HfRhAu2 (P4/mmm) was studied in HSE06 (remark: without LO-TO splitting), where its highest zone-center phonon equals 178 cm⁻¹.